First-principles data

(101)-oriented Bi$_{2}$O$_{2}$Se surface (I4/mmm), t$_{film}$ = 3.7 Å by DFT (PBEsol) -> surface energy per unit area 0.43 J/m2